First-principles data

According to HSE06, as a correction to r2SCAN, monoclinic CuO₂Rb₃ (10-2) (P2₁/c, #14) has an E_vac − E_C (HSE06) of -0.82 eV and a HSE06 ionisation potential (IP) for the lowest-energy facet of 2.24 eV.